DFT results

| Formula | Symmetry | System | Functional | Remark | Result |
|---|---|---|---|---|---|
| orthorhombic CuPS | Pnma | Se substitutional on P, substituted fraction x = 1/8 | GGA-PBEsol | - | mean density of states in a window of roughly ±0.4 eV centred on E$_{F}$ 0.186 states/eV per atom |
| orthorhombic BaHg$_{2}$ | Imma | (110)-oriented surface, 10.8 Å thick layer | DFT-LDA | - | work function Φ 3.15 eV |
| monoclinic CaBiS$_{2}$Br | C2/m | (100)-oriented surface, 13.2 Å thick layer | HSE | - | E$_{vac}$ − E$_{CBM}$ 4.05 eV |
| tetragonal Fe$_{7}$Ir | I4/mmm | neutral Fe antisite on the Ir site, 32-site supercell | optB86b-vdW | - | mean density of states in a window of roughly ±0.4 eV centred on E$_{F}$ 0.930 states/eV per atom; spin polarization near the Fermi level 20.17 %; total spin moment m$_{s}$ of the cell 69.41 μ_B; largest local spin magnetic moment μ$_{spin}$ 2.419 μ_B |
| orthorhombic LaNiGe$_{2}$ | Pnma | (001)-oriented surface, 10.5 Å thick layer | r²SCAN+rVV10 | - | work function Φ 3.84 eV |
| tetragonal MnCo$_{4}$ | I4/m | (100)-oriented surface, 8.2 Å thick layer | HSE | doubtful: it includes the strain energy of another functional's geometry | γ$_{surf}$ 1.93 J/m2 |
| rhombohedral Ti$_{4}$Co$_{7}$Ge$_{3}$Si$_{3}$ | R3m | Au substitutional on Co (12-fold site), substituted fraction x = 1/14 | BEEF-vdW | - | mean density of states in a window of roughly ±0.4 eV centred on E$_{F}$ 0.841 states/eV per atom |
| hexagonal Nb$_{2}$PtGa$_{3}$ | P6$_{3}$/mmc | - | PET-MAD-S 1.6 (machine-learned potential) | without LO-TO splitting | top zone-centre optical mode 320 1/cm |
| NpCo2 | Fd-3m | La substituting for Np, 12.5% La | r²SCAN | doubtful | mean density of states in a window of roughly ±0.4 eV centred on E$_{F}$ 1.461 states/eV per atom; spin polarization near the Fermi level 58.00 %; total spin moment m$_{s}$ of the cell 12.64 μ_B; largest local spin magnetic moment μ$_{spin}$ 3.638 μ_B |
| trigonal HfZr$_{4}$TiN$_{6}$ | P3m1 | - | HSE | - | mean density of states in a window of roughly ±0.4 eV centred on E$_{F}$ 0.281 states/eV per atom |
| monoclinic Hf$_{4}$S$_{5}$SeTe$_{2}$ | Pm | sheet, 2-layer | HSE06+D3 | - | calculated energy gap 0.52 eV |
| monoclinic Ba$_{2}$PtPd | P2$_{1}$/m | (010)-oriented surface, 4.6 Å thick layer | SG4 | doubtful | work function Φ 1.83 eV |